SnGe₂C₃ in Cm, No. 8
functional: LDA
remark: doubtful: it includes the strain energy of another functional's geometry
energy relative to the ordered Imm2 structure: 17.82 meV atom⁻¹

YScAlN3 in C2/m
functional: PW91
remark: doubtful: it includes the strain energy of another functional's geometry
energy relative to the ordered Imm2 structure: -1.491 meV atom⁻¹

In₂Ga₂AlN₅ in I-4m2, No. 119
functional: PBE+D3
remark: doubtful: it includes the strain energy of another functional's geometry
energy relative to the ordered Imm2 structure: 2.551 meV atom⁻¹

In2GaN3 in Cc
functional: SevenNet-l3i5+D3(BJ) (machine-learned potential)
energy relative to the ordered Imm2 structure: -5.235 meV atom⁻¹

B₃As₂Sb in Cm, No. 8
functional: PBE
energy relative to the ordered Imm2 structure: 12.65 meV atom⁻¹

Ga3P2As in Cc
functional: MACE-MPA-0 (machine-learned potential)
energy relative to the ordered Imm2 structure: -0.776 meV atom⁻¹

GaScAl₂O₆ in Pmma, No. 51, Pmma order with 33% unlike pairs
functional: PBEsol
energy relative to the ordered Imm2 structure: -3.952 meV atom⁻¹

AlScInN₃ in C2/m, No. 12, C2 order with 57% unlike pairs
functional: vdW-DF-C09
remark: doubtful: it includes the strain energy of another functional's geometry
energy relative to the ordered Imm2 structure: -15.45 meV atom⁻¹